## initially bare (100) surface of NbN after replacing 2.6 N per nm² with 3 Cl each, periodic surface cell, 0.78 nm² in area
r2SCAN+rVV10 results
back bonds broken per computational cell: 0

## hydroxylated monoclinic HfO2(-111) slab carrying 2.3 terminal OH groups, 2.3 bridging OH groups and 2.3 H2O molecules per square nanometer of surface, surface O atom (bonded to 2 H and Hf; donating an H bond to Cl, donating an H bond to O; 0.3 Å below the adsorbate-free surface's top heavy atom) beside reacted Si2Cl6 (split into Cl4Si2 (on O) and 2 × Cl (on Hf)), coverage = 0.76/nm2
PBEsol ΔSCF on r2SCAN+rVV10 geometries results
remark: its lab check passed, but had no case like this; other products may be lower
binding energy Eb of the oxygen 1s level with respect to the vacuum level of the surface without adsorbates (calibrated to one measured line): 538.48 eV
XPS chemical shift of O 1s from the substrate component: 3.59 eV

## TiSi2 (Fddd, #70), Cr replacing Si (CrSi)
RPBE on r2SCAN geometries results
Cr magnetic moment: 1.90 μ_B

## bond scission step SiHCl3* → SiHCl2* + Cl* on the Co/Si-terminated (100) facet of CoSi decorated with Co adatoms at 20.5 nm⁻², slab area 1.17 × 10⁻¹⁴ cm² per cell
rev-vdW-DF2 results
remark: this method missed its lab check on clean surfaces' barriers; an adsorbed state may be short-lived; further bonds break past the saddle
Ea of the reverse step, with the products adsorbed apart as the reference: 2.62 eV

## interstitial O atom close to the interface of a-Al2O3 with bixbyite-type In2O3(001), 2.7 Å into the amorphous Al2O3 layer from interface #2, charge-+2 geometry bonded to 1 Al + 1 In + 1 O, charge--2 geometry bonded to 2 Al + 2 In
r²SCAN results
remark: one site in one model; not converged with the cell's size; its depth differs with its charge; the same calculation in HSE06 missed its lab check
disproportionation energy U_eff for 2 D^q → D^(q+1) + D^(q−1), q = +1: -0.12 eV

## amorphous In-Zn oxide (In:Zn = 1:1), H atom (neighbours Zn at 1.61 Å (which has 3 O), Zn at 1.66 Å (2 O); nearest O at 2.77 and 2.81 Å) at an O vacancy holding one H (charge 0; as H on metal; the missing O was bonded to 1 In and 2 Zn; nearest metals Zn at 1.8 Å, Zn at 1.9 Å, In at 2.7 Å, Zn at 3.2 Å and Zn at 3.7 Å)
HSE06 on r2SCAN geometries results
remark: not checked against measurements; a learned potential made the glass; this form is never the stable one in HSE06
isotropic part of the ¹H hyperfine tensor: 28.1 MHz
¹H HFCC (smallest-magnitude principal component): 26.2 MHz
¹H A-tensor principal value (middle by absolute value): 26.5 MHz
principal hyperfine parameter Aii of ¹H (largest in magnitude): 31.8 MHz

## polar orthorhombic (Pca21) ZrO2 with Ge on 6.25% of the cation sites and Ti on 6.25% of the cation sites, cell and ions relaxed to zero stress, single Zr28Ge2Ti2O64 SQS cell
r2SCAN+rVV10 results
remark: the polar phase is strongly distorted
average volume per cation: 33.82 Å³
average anion off-centering along the polar direction, relative to the fluorite sites: 0.164 Å

## an extra Ca atom in amorphous Ga2O3, charge +2, mean over cells
r²SCAN results
remark: a learned potential made the glass
Bader charge of Ca at the transition state of migration: 1.58 e
net spin moment at the transition state of migration: 0.0 μ_B
distance between Ca and the closest neighboring atom in the activated state of migration: 2.21 Å
strain energy of the amorphous host at the migration saddle point: 4.74 eV

## amorphous In-Ga oxide (In:Ga = 1:2), In atom (bonded to 5 O at 2.09 to 2.20 Å), defect-free, quenched sample 7
r2SCAN with semicore states results
remark: such values missed their lab check, which had only other elements; a learned potential made the glass
C_Q(¹¹⁵In): -59 MHz

## TiCl(OH)4²⁻ ion in water solution, TBP-5, doublet
ωB97M-V/SMD//B3LYP-D4 with no outer waters results
HOMO level: -6.515 eV
lowest unoccupied molecular orbital (LUMO) energy (state may be diffuse): 0.796 eV
implicit-solvent free energy of solvation: -854.3 kJ mol⁻¹
dipole moment about the center of mass: 4.19 D

## otherwise bare Ge(001)-(2×1), reaction Br* + H* → HBr(g) (recombinative desorption) at neighbouring atoms of two dimers in one row (Ge-Br and Sn-H), slab model with a 2.56 nm² lateral cell
rev-vdW-DF2//r2SCAN+rVV10 results
remark: not checked against measurements
net reaction energy to the desorbed, separated products: 1.25 eV

## OH/H-terminated Si(100)-(2×1) (one of each per dimer, all OH on the same side of the dimer row), surface Si atom (bonded to 3 Si, and to F of the adsorbate; 2.9 Å below the adsorbate-free surface's top heavy atom) beside reacted SF4 (split into F2S (with no bond to the surface) and 2 × F (on Si)), coverage = 0.85/nm2
HSE06 ΔSCF on r2SCAN+rVV10 geometries results
remark: its lab check passed, but had no case like this; the surface is metastable, as it has a lower form; other products may be lower
binding energy Eb of the silicon 2p3/2 level with respect to the vacuum level of the surface without adsorbates (calibrated to one measured line): 104.72 eV
XPS chemical shift of Si 2p3/2 from the substrate component: 1.04 eV